First-principles data

crystal & symmetry & system & theory & remark & result \\
\hline
tetragonal SrHfO3 & I4/mcm & - & PBEsol & - & hole effective mass (harmonic mean over directions) 2.250 mₑ; ω$_{max}$(Γ) of the simulation cell 827.5 cm-1 \\
HfPt$_3$Se$_8$ & P2/m, #10 & - & PBE+D3(BJ) & - & mean atomic volume 21.5 Å^3/atom \\
Cd$_2$PI & P3m1, #156 & neutral Cd vacancy (4-fold site), 36 atoms per supercell & LDA & doubtful: the moment doesn't fit the electron count, so bands are partly filled on this k-mesh & net μ$_{spin}$ per cell 0.998 μ_B; largest on-site spin moment 0.349 μ_B \\
Ba$_2$HfZrS$_3$O$_3$ & Cmmm, #65 & - & PBE & - & calculated bandgap energy 1.03 eV \\